| Compound | Symmetry | Method | Magnetic moment per atom [μB/atom] | experiment |
|---|---|---|---|---|
| PtNiF6 | R-3 | r2SCAN+rVV10 | 0.2 | saturation moment per atom 0.136 μB (LiSbF6 type, 4.2 K, magnetization vs 1/H) |